| formula | system | theory | r<sub>min</sub>(Ta–Se), charge state q = 0 [Å] | Ta displacement from the ideal lattice site, charge state 0 [Å] | r<sub>min</sub>(Ta–Se), charge state q = -1 [Å] | Ta displacement from the ideal lattice site, charge state -1 [Å] | r<sub>min</sub>(Ta–Ge), charge state q = -2 [Å] | Ta displacement from the ideal lattice site, charge state -2 [Å] |
|---|---|---|---|---|---|---|---|---|
| α-GeSe | Ta incorporated on the Ge sublattice (Ta<sub>Ge</sub>) | HSE06 hybrid DFT | 2.61 | 0.86 | 2.57 | 0.86 | 2.54 | 0.92 |